Computed values

[r2SCAN+rVV10] Mn5As2Te2 [P-4m2]: mass density = 5.25 g/cc, signed distance to the hull of all other phases (positive above) = 22 meV atom⁻¹, cohesive energy = 3.62 eV/atom
[PBEsol+DMFT at 600 K with J = 0 eV and a fixed double counting] NiPd₅ [C2/m], j: 0.0, double counting: fixed, bands: pbesol, kelvin: 600: proportion of states on the magnetic ions at the poorer edge of the DMFT band gap, defined as 0 if the gap is absent or set by a broad band = 0.00 %